First-principles data

r²SCAN gives Bi1 In2 La1 Se4 (P2/m) (ε_biax = +2.4% in the (010) plane) (remark: doubtful) a refractive index at 589 nm of 4.521 and an optical constant k at λ = 589 nm of 1.301.

GGA-PBEsol predicts that Mo1 N1 Ta1 (P4/nmm) (uniaxial strain ∥ [001]: +2%) has a refractive index at 589 nm of 3.392 and a refractive index at 193 nm of 1.410.

r²SCAN predicts that Ge1 Mg4 O5 (I4/mmm) (at 20 gigapascals) (remark: doubtful) has a refractive index at 589 nm of 1.930 and an optical constant k at λ = 589 nm of 0.556.

SCAN predicts that Pb2HgSnS4 (Pmm2) (remark: doubtful) has a refractive index at 589 nm of 4.282.

r²SCAN predicts that Al1 Au6 (R-3) (at 5 gigapascals) (remark: doubtful) has a refractive index at 589 nm of 0.959.

GGA-PBEsol predicts that Ge1 O3 Si1 (Pm-3m) (at the lattice parameters of GeTiO3) (remark: doubtful: two programs disagree under PBEsol) has a refractive index at 589 nm of 2.988.

r²SCAN gives zinc-blende CoN (remark: doubtful: two programs disagree under PBEsol) a refractive index at 589 nm of 2.410 and an optical constant k at λ = 193 nm of 1.613.

GGA-PBEsol gives B3 In2 N3 P2 (I-4m2) (remark: doubtful) a refractive index at 589 nm of 1.657 and an optical constant k at λ = 589 nm of 3.288.

r²SCAN gives BaV4O6 (P4/mmm) a refractive index at 589 nm of 2.469, a refractive index at 193 nm of 1.737 and an optical constant k at λ = 193 nm of 0.971.

GGA-PBEsol gives Hg1 Pb3 Te4 (P4/mmm) (at 8 gigapascals) (remark: doubtful: two programs disagree under PBEsol) a refractive index at 589 nm of 4.038.

r²SCAN predicts that Ni1 Pt3 Si8 (Pm-3m) (+2.4% biaxial strain parallel to (110), zero out-of-plane strain) (remark: doubtful) has a refractive index at 589 nm of 3.646 and an optical constant k at λ = 589 nm of 1.858.

GGA-PBEsol predicts that ordered Nb2W2.5Mo0.5 (P4/mmm) (remark: doubtful: two programs disagree under PBEsol) has a refractive index at 589 nm of 3.367 and an optical constant k at λ = 589 nm of 3.609.

GGA-PBEsol predicts that Hf5 Si3 (P63/mcm) (remark: doubtful: two programs disagree under PBEsol) has a refractive index at 589 nm of 3.477 and an optical constant k at λ = 589 nm of 3.132.

GGA-PBEsol gives SnSe2 (Pbcn) (remark: doubtful) a refractive index at 589 nm of 3.559 and an optical constant k at λ = 589 nm of 2.127. Experiment gives SnSe2 (P-3m1) a refractive index of 3.26 (at 589 nm, middle principal value).

LAK predicts that Si2 W1 Zr2 (P4/mbm) (ε_biax = +2.4% in the (001) plane) (remark: doubtful) has a refractive index at 589 nm of 3.362.

GGA-PBEsol predicts that TiAu3 (Pmmn) (remark: doubtful: two programs disagree under PBEsol) has a refractive index at 589 nm of 3.236, an optical constant k at λ = 589 nm of 2.444, a refractive index at 193 nm of 1.036 and an optical constant k at λ = 193 nm of 2.023.